First-principles data

| compound | symmetry | system | theory | heat of formation [eV atom⁻¹] |
|---|---|---|---|---|
| MoVS4 | C2/m | nanosheet, 1-layer | rev-vdW-DF2 | -0.95 |
| ordered Sr0.5Ca0.5InAlTe2.5Se1.5 | P1 | - | GGA-PBEsol | -0.85 |
| AgCdHgAlTe4 | I-4 | - | r²SCAN | -0.41 |
| Mn2Fe2Co3 | I4/mmm | - | r²SCAN | 0.06 |
| Mg2CuAl | P4mm | - | r²SCAN | -0.06 |
| Ni3Co | P6_3/mmc | - | BEEF-vdW | 0.02 |
| ordered CsRbTe0.5S0.5Se2 | Cm | - | MACE-MPA-0 (machine-learned potential) | -0.82 |
| ordered NpAs0.25P0.75 | Im-3m | - | r²SCAN | -1.05 |